1. amorphous Ta2O5, one Ne atom, at one cell's lowest site, centred 2.55 Å from the nearest atom of the undisturbed glass, closest contact Ne to O 2.63 Å, at rest: r²SCAN+rVV10 (remark: a learned potential made the glass) Bader charge of Ne -0.03 e, largest displacement of an atom of the glass 0.11 Å, strain energy of the glass 0.02 eV